{"formula": "Ru(10-10) (clean surface)", "case": "reaction [C6H6N]* + MoCl5 → Cl* + [C6H6N]MoCl4* at a full inhibitor layer of aniline (bound by aniline → C6H6N* + ½ H2; 3.3 per nm²), in-plane cell area 0.92 nm²", "xc": "r2SCAN+rVV10", "remark": "its electronic state is in doubt; r2SCAN+rVV10's magnetism here may be an artefact", "reacting Mo–N bond distance at the saddle point [Å]": 2.93, "reacting Mo–Cl bond distance at the saddle point [Å]": 2.41, "reacting Cl–Ru bond distance at the saddle point [Å]": 3.57, "reacting N–Ru bond distance at the saddle point [Å]": 2.06}
{"formula": "bare CoSi2(111) with the surface stacking sequence Si/Co/Si", "case": "reaction [C6H6N]* + MoCl5 → Cl* + [C6H6N]MoCl4 at a full inhibitor layer of aniline (bound by aniline → C6H6N* + H*; 3.6 per nm²), in-plane cell area 1.10 nm²", "xc": "r2SCAN+rVV10", "remark": "an unconfirmed saddle", "reacting Mo–N bond distance at the saddle point [Å]": 2.70, "reacting Mo–Cl bond distance at the saddle point [Å]": 2.70, "reacting Cl–Si bond distance at the saddle point [Å]": 2.27}
{"formula": "Mo(110) (clean surface)", "case": "reaction [C6H6N]* + MoF6 → F* + [C6H6N]MoF5* at a full inhibitor layer of aniline (bound by aniline → C6H6N* + ½ H2; 2.6 per nm²), in-plane cell area 1.54 nm²", "xc": "r2SCAN+rVV10", "reacting Mo–N bond distance at the saddle point [Å]": 2.84, "shorter of the two reacting Mo-F distances at the TS [Å]": 1.93, "longer reacting Mo-F distance at the transition state [Å]": 4.32}
{"formula": "surface-hydroxylated (-111)-oriented monoclinic HfO2 carrying 2.3 terminally bound and 2.3 bridged OH per nm²", "case": "reaction [C6H6N]* + MoCl5 → Cl* + [C6H6N]MoCl4 at a full inhibitor layer of aniline (bound by aniline + OH* → C6H6N* + H2O; 4.6 per nm²), in-plane cell area 1.31 nm²", "xc": "r2SCAN+rVV10", "remark": "an unconfirmed saddle", "reacting Mo–N bond distance at the saddle point [Å]": 2.58, "reacting Cl–Hf bond distance at the saddle point [Å]": 3.90, "reacting N–Hf bond distance at the saddle point [Å]": 2.32}